| Compound | Space group | System | Theory | Remark | Result |
|---|---|---|---|---|---|
| amorphous InGaZn4O7 capped with amorphous HfO2 | - | Hf atom (bonded to 6 O at 1.98 to 2.15 Å; 2.5 Å from the defect's centre; 1.2 Å into the amorphous HfO2 from the interface) at an O vacancy with added H (charge +3; 1.0 Å into the amorphous HfO2 from the interface) in a stack | HSE06 ΔSCF | atoms' shifts narrowly missed their lab check; one small model of the interface; includes a wider rearrangement of the stack; atoms move off their sites; the passivant doesn't stay bonded at the defect; the frozen core made Hf's shifts 21% too large in test molecules | change in the same atom's Hf 4f binding energy on introducing the defect 0.35 eV |
| amorphous HfO2 on single-layer WS2 | - | Hf atom (bonded to 5 O at 2.00 to 2.29 Å and 1 Hf at 3.79 Å; 2.0 Å from the defect's centre; 5.5 Å into the amorphous HfO2 from the interface) at an O vacancy (charge 0; 4.2 Å into the amorphous HfO2 from the interface) in a stack | r²SCAN ΔSCF on HSE06+D3(BJ) geometries | atoms' shifts narrowly missed their lab check; one small model of the interface; the frozen core made Hf's shifts 21% too large in test molecules | ΔE_B(Hf 4f) referenced to the average line position inside the a-HfO2 layer without the defect -0.76 eV |
| amorphous SiO2 capped with amorphous HfO2 | - | Hf atom (bonded to 5 O at 1.94 to 2.12 Å; 3.2 Å from the defect's centre; 1.4 Å into the amorphous HfO2 from the interface) at an O vacancy with added 2 H (charge +4; 0.3 Å into the amorphous HfO2 from the interface) in a stack | PBEsol ΔSCF on HSE06 geometries | atoms' shifts narrowly missed their lab check; one small model of the interface; includes a wider rearrangement of the stack; an unsure alignment; the passivant doesn't stay bonded at the defect; the frozen core made Hf's shifts 21% too large in test molecules | change in the same atom's Hf 4f binding energy on introducing the defect 1.32 eV; Hf 4f binding-energy shift excluding final-state screening, vs. the same atom with no defect 1.40 eV; final-state (screening) contribution to the Hf 4f binding energy shift relative to the same atom in the defect-free structure -0.08 eV |
| orthorhombic Hf0.5Zr0.5O2(100) slab supported on non-crystalline SiO2 | - | Hf atom (bonded to 6 O at 2.02 to 2.16 Å; 2.3 Å from the defect's centre; 6.5 Å into the orthorhombic Hf0.5Zr0.5O2 from the interface) at an O vacancy (charge +2; 5.9 Å into the orthorhombic Hf0.5Zr0.5O2 from the interface) in a stack | PBEsol ΔSCF on HSE06 geometries | atoms' shifts narrowly missed their lab check; one small model of the interface; the alloy is an ordered stand-in; the frozen core made Hf's shifts 21% too large in test molecules | change in the same atom's Hf 4f binding energy on introducing the defect 0.25 eV; Hf 4f binding-energy shift excluding final-state screening, vs. the same atom with no defect 0.27 eV; final-state (screening) contribution to the Hf 4f binding energy shift relative to the same atom in the defect-free structure -0.02 eV |
| HfO2/Si(001) stack | - | Hf atom (bonded to 6 O at 2.06 to 2.42 Å; 2.1 Å from the defect's centre; 6.8 Å into the amorphous HfO2 from the interface) at an O vacancy (charge 0; 5.3 Å into the amorphous HfO2 from the interface) in a stack | PBEsol ΔSCF on HSE06 geometries | atoms' shifts narrowly missed their lab check; one small model of the interface; the frozen core made Hf's shifts 21% too large in test molecules | change in the same atom's Hf 4f binding energy on introducing the defect -0.39 eV; Hf 4f binding-energy shift excluding final-state screening, vs. the same atom with no defect 0.06 eV; final-state (screening) contribution to the Hf 4f binding energy shift relative to the same atom in the defect-free structure -0.45 eV |
| monoclinic hafnium oxide | - | interstitial copper atom complexed with a nitrogen-on-oxygen substitution, charge +2, on the O site with 3 Hf at 2.04 to 2.14 Å, atom: Hf with 6 O at 2.04 to 2.22 Å, 1 N at 2.16 Å and 1 Cu at 2.56 Å, 2.2 Å from the defect | r²SCAN ΔSCF | such values missed their lab check, which had only other elements; the frozen core may make Hf's shifts 10 to 20% too large | Hf 4f core-level shift relative to the perfect crystal 0.12 eV; initial-state Hf 4f binding-energy shift with respect to the pristine crystal 0.23 eV; core-hole screening component of the hafnium 4f XPS chemical shift vs. the defect-free crystal -0.11 eV |
| HfO2/SiO2 on Si(001) | - | Hf atom (bonded to 5 O at 1.91 to 2.17 Å; 2.5 Å from the defect's centre; at the SiO2/HfO2 interface nearest the channel's upper face) at an O vacancy (charge 0; 0.9 Å into the amorphous SiO2 from the SiO2/HfO2 interface nearest the channel's upper face) in a stack | HSE06 ΔSCF | atoms' shifts narrowly missed their lab check; one small model of the interface; includes a wider rearrangement of the stack; its carriers may lie in a trap of the stack's own; atoms move off their sites; a lower structure may be missing; without the defect, a final state kept from drawing electrons into an empty level; a final state kept from drawing electrons into an empty level; the frozen core made Hf's shifts 21% too large in test molecules | change in the same atom's Hf 4f binding energy on introducing the defect 0.19 eV |
| 2H-aluminum nitride | - | aluminum vacancy complexed with a hafnium-on-aluminum substitution, charge -2, atom: Hf with 5 N at 1.93 to 2.49 Å, part of the defect | r²SCAN ΔSCF | such values missed their lab check, which had only other elements; the frozen core may make Hf's shifts 10 to 20% too large | Hf 4f BE shift referenced to the hafnium-on-aluminum defect with charge +1 -1.79 eV; initial-state Hf 4f binding-energy shift with respect to the Hf_Al defect with charge +1 -1.74 eV; final-state contribution to the Hf 4f core-level shift relative to Hf on the Al site in charge state +1 -0.05 eV |
| hexagonal La2O3 | P-3m1 | Hf on La's site next to interstitial H, charge +2, on the O site with 4 La at 2.37 to 2.45 Å, atom: Hf with 5 O at 2.01 to 2.12 Å and 1 H at 2.51 Å, part of the defect | r²SCAN ΔSCF | such values missed their lab check, which had only other elements; the frozen core may make Hf's shifts 10 to 20% too large | Hf 4f BE shift referenced to the hafnium-on-lanthanum defect with charge +1 -0.01 eV; initial-state Hf 4f binding-energy shift with respect to the Hf_La defect with charge +1 -0.05 eV; final-state contribution to the Hf 4f core-level shift relative to Hf on the La site in charge state +1 0.04 eV |
| amorphous Al2O3 capped with amorphous HfO2 | - | Hf atom (bonded to 6 O at 1.95 to 2.29 Å; 2.4 Å from the defect's centre; 3.5 Å into the amorphous HfO2 from the interface) at an O vacancy (charge +2; 5.1 Å into the amorphous HfO2 from the interface) in a stack | PBEsol ΔSCF on HSE06 geometries | atoms' shifts narrowly missed their lab check; one small model of the interface; includes a wider rearrangement of the stack; the frozen core made Hf's shifts 21% too large in test molecules | ΔE_B(Hf 4f) referenced to the average line position inside the a-HfO2 layer without the defect 0.44 eV; initial-state term of the Hf 4f XPS chemical shift, measured from the mean peak position within the amorphous HfO2 layer of the model without the defect 0.43 eV; final-state contribution to the Hf 4f core-level shift relative to the mean line inside defect-free amorphous HfO2 0.01 eV |
| amorphous InGaZnO4 capped with amorphous HfO2 | - | Hf atom (bonded to 6 O at 2.03 to 2.22 Å; bonded to the added O; 0.6 Å into the amorphous HfO2 from the interface) at interstitial O (charge -2; 1.1 Å into the amorphous InGaZnO4 from the interface) in a stack | r²SCAN ΔSCF on HSE06 geometries | atoms' shifts narrowly missed their lab check; one small model of the interface; includes a wider rearrangement of the stack; atoms move off their sites; the frozen core made Hf's shifts 21% too large in test molecules | change in the same atom's Hf 4f binding energy on introducing the defect -1.00 eV |
| Hf0.5Zr0.5O2/SiO2 bilayer on (001) silicon | - | Hf atom (bonded to 5 O at 1.89 to 2.17 Å; 2.9 Å from the defect's centre; 2.8 Å into the amorphous Hf0.5Zr0.5O2 from the SiO2/Hf0.5Zr0.5O2 interface nearest the channel's lower face) at interstitial H (charge +1; 4.9 Å into the amorphous Hf0.5Zr0.5O2 from the SiO2/Hf0.5Zr0.5O2 interface nearest the channel's upper face) in a stack | HSE06 ΔSCF | atoms' shifts narrowly missed their lab check; one small model of the interface; a final state kept from drawing electrons into an empty level; the frozen core made Hf's shifts 21% too large in test molecules | ΔE_B(Hf 4f) referenced to the average line position inside the a-Hf0.5Zr0.5O2 layer without the defect 0.18 eV |
| amorphous HfO2 on single-layer MoS2 | - | Hf atom (bonded to 5 O at 2.00 to 2.29 Å and 1 Hf at 3.79 Å; 2.0 Å from the defect's centre; 5.5 Å into the amorphous HfO2 from the interface) at an O vacancy (charge 0; 4.2 Å into the amorphous HfO2 from the interface) in a stack | r²SCAN ΔSCF on HSE06+D3(BJ) geometries | atoms' shifts narrowly missed their lab check; one small model of the interface; the frozen core made Hf's shifts 21% too large in test molecules | ΔE_B(Hf 4f) referenced to the average line position inside the a-HfO2 layer without the defect -0.77 eV |
| (010)-oriented monoclinic HfO2 between two (001)-oriented TiN electrodes with O added at an areal density of 7.5 nm⁻² | - | Hf atom (bonded to 6 O at 1.99 to 2.17 Å; 2.0 Å from the defect's centre; 3.1 Å into the monoclinic HfO2(010) from the electrode's outer plane) at an O vacancy (4.1 Å into the monoclinic HfO2(010) from the electrode's outer plane) in a stack | LAK ΔSCF on r²SCAN geometries | atoms' shifts narrowly missed their lab check; one small model of the interface; includes a wider rearrangement of the stack; atoms move off their sites; the defect has rebonded away from its first site; a lower structure may be missing; the shift's zero is unsure by a few tenths of an eV; the frozen core made Hf's shifts 21% too large in test molecules | Hf 4f core-level shift relative to the mean binding energy 3 to 5.5 Å from the metal in defect-free monoclinic HfO2(010) 0.10 eV |
| amorphous HfO2 MIM capacitor with Pt(111) electrodes | - | Hf atom (bonded to 5 O at 2.03 to 2.12 Å and 2 Pt at 2.95 to 3.15 Å; 4.2 Å from the defect's centre; 2.7 Å into the amorphous HfO2 from the electrode's outer plane) at H on O's site (1.9 Å into the amorphous HfO2 from the electrode's outer plane) in a stack | r²SCAN ΔSCF | atoms' shifts narrowly missed their lab check; one small model of the interface; the stack has a lower, rebuilt form; includes a wider rearrangement of the stack; atoms move off their sites; the frozen core made Hf's shifts 21% too large in test molecules | change in the same atom's Hf 4f binding energy on introducing the defect 0.26 eV |
| rhombohedral perovskite lanthanum aluminate | - | magnesium-on-aluminum substitution complexed with a hafnium-on-aluminum substitution, charge 0, atom: Hf with 6 O at 1.98 to 2.03 Å, part of the defect | HSE06 ΔSCF on r²SCAN geometries | such values missed their lab check, which had only other elements; the frozen core may make Hf's shifts 10 to 20% too large | Hf 4f BE shift referenced to the hafnium-on-aluminum defect with charge +1 -0.23 eV |
| amorphous HfO2 on amorphous In3GaZn2O8 | - | Hf atom (bonded to 5 O at 1.93 to 2.13 Å; 2.1 Å from the defect's centre; 1.5 Å into the amorphous HfO2 from the interface) at an O vacancy (charge 0; 0.5 Å into the amorphous In3GaZn2O8 from the interface) in a stack | r²SCAN ΔSCF on HSE06 geometries | atoms' shifts narrowly missed their lab check; one small model of the interface; the frozen core made Hf's shifts 21% too large in test molecules | change in the same atom's Hf 4f binding energy on introducing the defect 0.07 eV |